compound; symmetry; case; method; remark; result; expt.
Hf2ZrS5Te; #1; -; HSE06+D3; -; theoretical E_gap 1.4 eV; -
Y3Ag3Ga8; C2/m; La substituting for Y (17-fold site), 1 in 6; HSE06; -; substitutional energy 0.0 eV; -
TiRhP; #157; As substituting for P (next to 6 Rh and 3 Ti), 1 out of 9; HSE06; -; electronic density of states near the Fermi level (within about 0.4 eV) 0.385 states/eV per atom; -
Ti3Ni4; #148; Rh substituting for Ti, 1 out of 12; r2SCAN+rVV10; -; substitutional energy 0.4 eV; -
β1-K2ThF6; -; -; PBEsol; -; "theoretical largest E_g near the Fermi energy 6.572 eV; theoretical HOMO-LUMO energy gap ΔE_HL 6.572 eV"; -
CaHfO3; R-3; (11-20) surface, 5.5 Å film; LDA; -; VBM depth below vacuum 6.2 eV; -
WPtCu; #129; -; PBEsol; -; V/N 14 Å^3/atom; -
Sn5Te7; #164; Sb substituting for Sn (site 2 of 3), 1 out of 15; LDA; -; electronic density of states near the Fermi level (within about 0.4 eV) 0.516 states/eV per atom; -
Sr2LaTaO6; #14; neutral Sr vacancy defect, 40-atom supercell; r2SCAN; doubtful: two programs disagree under PBEsol; theoretical largest E_g near the Fermi energy 3.168 eV; -
Ta6C3N; #146; B substituting for C (site 3 of 3), 1 out of 12; r2SCAN+SOC; -; substitutional energy 0.4 eV; -
ordered ZnSi0.5Ge0.5P2; #82; neutral P antisite on the Zn site (site 1 of 2), 40-atom host supercell, chemical potentials taken from the elemental phases; r2SCAN+rVV10+SOC; doubtful: it includes the strain energy of another functional's geometry; E_form 3.8 eV; -
K3InP2; #15; Te substituting for P, 1 out of 8; HSE06; -; "theoretical largest E_g near the Fermi energy 1.306 eV; theoretical HOMO-LUMO energy gap ΔE_HL 0.000 eV"; -
AgMnSe2; #164; neutral Mn antisite on the Ag site, 36-atom supercell; LDA; -; "electronic density of states near the Fermi level (within about 0.4 eV) 0.409 states/eV per atom; spin polarisation in the vicinity of the Fermi level 75.39 %; total spin magnetic moment of the cell 42 μ_B; maximum atom-resolved spin moment 4.656 μ_B"; -
Hf5ZrMnZn5; #44; -; SevenNet-0 (machine-learned potential); -; "Voigt–Reuss–Hill shear modulus 12.38 GPa; VRH Young's modulus 35.85 GPa; maximum phonon frequency at Γ (simulation cell) 172.0 cm⁻¹; energy of mixing ΔE_mix (reference states: Zr6MnZn5 and Hf6MnZn5, both in space group Immm) 1.956 meV per atom; VRH Poisson's ratio 0.448; polycrystalline P-wave velocity 3.522 km/s"; -
OsO2Cl2; #139; ultrathin sheet, 2 monolayers; LDA; doubtful; work function 7.1 eV; -
HfVSi2O7; #5; F substituting for O (site 1 of 4), 1 out of 21; r2SCAN+D3(BJ)-ATM; -; substitutional energy 3.2 eV; -
ordered Hf0.5Zr0.25Ti0.25N; #12; (010) face, 4.7 Å slab; r2SCAN; -; "avg. NN distance r_NN 2.156 Å; extent of the slab's atomic coordinates along the surface normal 3.041 Å; smallest interatomic separation 2.123 Å"; -
Y8Zn4Ge4AsN15; Cm; -; GW (G0W0 from r2SCAN); -; "theoretical largest E_g near the Fermi energy 1.911 eV; theoretical HOMO-LUMO energy gap ΔE_HL 1.911 eV"; -
CoNiSi2; #26; -; MACE-MPA-0 (machine-learned potential); -; ΔH_f -0.5 eV atom⁻¹; -
LaYBC2; I4mm; -; PET-OMat-S (machine-learned potential); -; ΔH_f -0.4 eV atom⁻¹; -
YMoN3; #11; (010) face, 5.4 Å slab; HSE06; -; theoretical E_gap 2.1 eV; -
β-TeI; -; ultrathin sheet, 2 monolayers; rev-vdW-DF2; -; theoretical smallest valence-to-conduction band gap at the same k-point 0.901 eV; bulk TeI (α, P-1): optical gap 1.32 eV (single crystal, 300 K, allowed transition, optical absorption)
Pd9AgZn2; #123; neutral Pd vacancy defect (site 2 of 4), 48-atom host supercell, chemical potentials taken from the elemental phases; PBEsol; -; E_form 1.4 eV; -
TaAl6; -; (101) thin film, ≈8-Å-thick layer, film plane {771} in the underlying cubic frame, outermost Al exchanged for Cu; r2SCAN; -; electronic density of states near the Fermi level (within about 0.2 eV) 0.526 states/eV per atom; -
Hf3Zn3N; #227; B substituting for N, 1 out of 4; HSE06; -; electronic density of states near the Fermi level (within about 0.4 eV) 0.455 states/eV per atom; -
Zr4N5; -; (100) thin film, ca. 11 Å thick; WC; -; electronic density of states near the Fermi level (within about 0.2 eV) 0.156 states/eV per atom; -
ReCl2Br2; #71; -; TASK; -; "theoretical largest E_g near the Fermi energy 1.611 eV; theoretical HOMO-LUMO energy gap ΔE_HL 1.611 eV"; -
La2HFCl4; #12; -; r2SCAN; doubtful: it includes the strain energy of another functional's geometry; energy of mixing ΔE_mix (reference states: LaHCl2 and LaFCl2, both in space group P63/mmc) 2.210 meV per atom; -
Hf4Ta4GaSi3; #3; -; PET-OMat-S (machine-learned potential); -; V/N 18 Å^3/atom; -
Ca2CdSbBi; Cmc21; (100) surface, 7.0 Å film; HISS; -; VBM depth below vacuum 4.3 eV; -
Ti2SiMoC4; #156; Ge substituting for C (next to 1 Si and 3 Ti), 1 out of 16; r2SCAN; -; substitutional energy 3.1 eV; -
RbSrCl3; #62; (001) face, 3.8 Å slab; r2SCAN+SOC; doubtful: it includes the strain energy of another functional's geometry; surface energy σ 0.3 J/m^2; -